crystal	symmetry	case	method	result
hexagonal LiYGe	P-62m	nonmagnetic calculation	r2SCAN meta-GGA	ρ 4.56 g/cm³; cohesive energy 4.01 eV per atom; total density of states (TDOS) at EF 0.04 per eV per atom
cubic K4HfSe4	P-43m	-	HSE06 hybrid DFT	calculated E_gap 2.92 eV